Calculated properties

[DFT (PBEsol)] MgY4AuZn2 (space group #166): density of states within about 0.4 eV of the Fermi energy = 0.835 states/eV per atom
[r2SCAN+D3(BJ)] Ca2Pt2Sn (space group #12): density of states within about 0.4 eV of the Fermi energy = 0.434 states/eV per atom
[r2SCAN meta-GGA] Ru2B3 (space group P63/mmc), Cr substituting for Ru, 1 in 16: density of states within about 0.4 eV of the Fermi energy = 0.214 states/eV per atom
[r2SCAN meta-GGA] cubic Laves phase NbCr2, cadmium-for-niobium substitution (Cd_Nb), 1 out of 8: density of states within about 0.4 eV of the Fermi energy = 0.814 states/eV per atom
[DFT (PBEsol)] SrCuAs (space group #109), neutral copper antisite on the arsenic site (Cu_As), supercell size: 54 atoms: density of states within about 0.4 eV of the Fermi energy = 0.289 states/eV per atom
[r2SCAN meta-GGA] ordered Ga0.8Al0.2P0.2Sb0.8 (space group #160), zinc-for-gallium substitution (Zn_Ga) (site 3 of 4), 1 out of 12: density of states within about 0.4 eV of the Fermi energy = 0.135 states/eV per atom
[rev-vdW-DF2] Ta2RuAl3 (space group #194): density of states within about 0.4 eV of the Fermi energy = 0.646 states/eV per atom
[SCAN+rVV10] Ca4AuAg2 (space group #166): density of states within about 0.4 eV of the Fermi energy = 0.648 states/eV per atom
[r2SCAN meta-GGA] B1 chromium mononitride, tantalum-for-chromium substitution (Ta_Cr), 1 out of 16 (remark: not the ground state): density of states within about 0.4 eV of the Fermi energy = 0.192 states/eV per atom, spin polarization near E_F = 16.55 %, largest on-site spin moment = 2.843 μ_B
[HSE06 hybrid DFT] YGa2Sb (space group P4/mmm), neutral Y vacancy, 32-atom cell: density of states within about 0.4 eV of the Fermi energy = 0.396 states/eV per atom
[r2SCAN+rVV10] WCrO4 (space group #65) (remark: not the ground state): density of states within about 0.4 eV of the Fermi energy = 0.198 states/eV per atom, spin polarization near E_F = 20.01 %, largest on-site spin moment = 2.560 μ_B
[BEEF-vdW] Sc4PAsSb2 (space group P2/m): density of states within about 0.4 eV of the Fermi energy = 0.234 states/eV per atom
[DFT-LDA] MnCoPd3Ni3 (space group #99), zinc-for-nickel substitution (Zn_Ni) (next to 2 Co, 2 Mn, 6 Ni and 2 Pd), 1 out of 12: density of states within about 0.4 eV of the Fermi energy = 1.226 states/eV per atom, spin polarization near E_F = -45.43 %, total spin moment per cell = 31.17 μ_B, largest on-site spin moment = 3.373 μ_B
[OFR2] MnAgIn2Se4 (space group I-42m), neutral In vacancy, 32-atom cell: density of states within about 0.4 eV of the Fermi energy = 0.151 states/eV per atom, spin polarization near E_F = -29.62 %, total spin moment per cell = 19.42 μ_B, largest on-site spin moment = 4.293 μ_B
[r2SCAN meta-GGA] BaMg2AgSi (space group #107), neutral silver-site vacancy (V_Ag), supercell size: 25 atoms: density of states within about 0.4 eV of the Fermi energy = 0.430 states/eV per atom
[r2SCAN+rVV10] Sr2Mg6Sn3 (space group #157), neutral tin antisite on the strontium site (Sn_Sr), supercell size: 33 atoms: density of states within about 0.4 eV of the Fermi energy = 0.312 states/eV per atom